Computed values

AsHg4P7 (P1) was studied in HISS (remark: doubtful), where its mean electron mass equals 0.28 electron masses.
Within LDA, Ba2Hf3S8 (C2/m) (remark: doubtful) is found to have a mean electron mass of 0.64 electron masses.
Within TASK, Mg2CdZnSe4 (I-42m) is found to have a mean electron mass of 0.22 electron masses.
Within r²SCAN, AuLuS3Sr (Cmcm) (remark: doubtful) is found to have a mean electron mass of 0.31 electron masses.